Simulation summary

harmonic transition-state theory on optB88-vdW//rev-vdW-DF2 run on reaction IrO(EtCp)* → Ir(EtCp)* + O* on Ir(111) (remark: the same calculation in rev-vdW-DF2 missed its lab check on barriers; an adsorbate's ring lies on the surface, and has nearly left its metal) finished: log10 kf(200 °C) in s⁻¹ = 9.6, log10 kf(300 °C) in s⁻¹ = 10.4, log10 kf(400 °C) in s⁻¹ = 10.9
harmonic transition-state theory on RPBE//rev-vdW-DF2 run on reaction RuCp2* → Ru(Cp)* + (Cp)* on Ru(0001) precovered with 3.8 CO per nm², supercell area of 1.59 nm² (remark: the saddle is mainly another motion than the bond's breaking; may be too fast, as any rise to the separated fragments isn't counted; the reactant is unbound in this method, so this means little) finished: log10 kf(200 °C) in s⁻¹ = -3.0, log10 kf(300 °C) in s⁻¹ = -0.3, log10 kf(400 °C) in s⁻¹ = 1.6